Calculated properties

β-ZrF4 (-111) surface, reaction Zr* + 4 F* + HBr(g) → Zr vacancy + ZrF3Br(g) + HF(g) at a top Zr atom (originally bonded to 6 F), cell area 1.80 nm² by ωB97M-V//r2SCAN+rVV10 (remark: r2SCAN+rVV10 missed its lab check on which materials etch) -> overall reaction energy per atom removed 2.95 eV